| Compound | Symmetry | Case | Theory | Remark | Result |
|---|---|---|---|---|---|
| tetragonal Al<sub>2</sub>CuRu<sub>2</sub> | P4/m, #83 | - | optB88-vdW | - | DOS near E<sub>F</sub> (about ±0.4 eV) 0.638 states/eV per atom |
| triclinic Al<sub>4</sub>As<sub>2</sub>Ga<sub>3</sub>Sb<sub>5</sub> | P1, #1 | point defect Ge<sub>Al</sub> (site 3 of 4), sublattice concentration 1/8 | DFT (PBEsol) | - | calculated largest E<sub>g</sub> near the Fermi energy 0.336 eV; calculated HOMO-LUMO gap 0.000 eV |
| tetragonal Al<sub>5</sub>GaP<sub>6</sub> | P-4m2, #115 | point defect Vac<sub>P</sub><sup>0</sup> (site 2 of 3), 48-atom supercell | DFT-LDA | doubtful: the moment doesn't fit the electron count, so bands are partly filled on this k-mesh | net spin magnetisation per cell 0.779 μ_B; largest local spin magnetic moment μ<sub>spin</sub> 0.039 μ_B |
| PNF2 | Cmc21 | Mo substituting for P, 1 in 8 | rVV10 | - | calculated largest E<sub>g</sub> near the Fermi energy 2.320 eV; calculated HOMO-LUMO gap 0.614 eV |